In6TeS5 (Cm) | DFT (LDA) (remark: doubtful: it includes the strain energy of another functional's geometry) | ΔH_mix relative to InTe (R-3m) and InS (R-3m): 11.51 meV atom⁻¹